Simulation summary

formula & symmetry & theory & remark & result \\
\hline
Ni$_{15}$Zn$_4$Al & P4/mmm & r2SCAN meta-GGA & - & Fermi-level density of states 0.63 per eV per atom \\
Cs$_4$TlCl$_6$ & R$\bar{3}$ & r²SCAN+rVV10 & - & occupied Cl 3p band center relative to the valence band maximum -1.92 eV \\
Y2Ti2Ge2C & I4/mmm & r2SCAN meta-GGA & - & site-projected magnetic moment of Y 0.10 Bohr magnetons; site-projected magnetic moment of Ti 0.41 Bohr magnetons; site-projected magnetic moment of Ge -0.06 Bohr magnetons; site-projected magnetic moment of C -0.08 Bohr magnetons \\
AlV3O9 & C2/c & r2SCAN meta-GGA & - & rate of change of the band gap with pressure 5.5 meV/GPa; computed dE_g/d ln V -0.27 eV; computed slope of the minimum direct gap vs. ln(V/V$_0$) -0.12 eV; bulk modulus B 48.3 GPa \\
Ca$_3$RhIn$_2$ & C2/c & r2SCAN meta-GGA & - & average Bader volume per Ca atom 16.4 Å³; average Bader volume per Rh atom 30.2 Å³; average Bader volume per In atom 41.3 Å³ \\
Dy$_2$Pt$_9$Ge$_3$ & C2/c & r2SCAN meta-GGA & - & average Bader volume per Dy atom 14.2 Å³; average Bader volume per Pt atom 18.8 Å³; average Bader volume per Ge atom 12.0 Å³ \\
UPtIn & P$\bar{6}$2m & r2SCAN meta-GGA & metallic, and in good metals electrons carry most of the heat & ratio of bulk modulus to shear modulus 2.59; longitudinal sound velocity 3.51 km s⁻¹; speed of sound (transverse waves) 1.77 km s⁻¹; Debye-averaged speed of sound 1.99 km s⁻¹; Debye temperature 210 K; κ$_L$,min 0.50 W/m-K \\
CaNi$_2$RuGa$_4$ & R$\bar{3}$m & r2SCAN meta-GGA & - & interband ε$_2$ at 0.5 eV 26; interband ε$_2$ at 0.75 eV 33; interband ε$_2$ at 1 eV 16; interband ε$_2$ at 1.25 eV 18; interband ε$_2$ at 1.5 eV 27; interband ε$_2$ at 2 eV 17 \\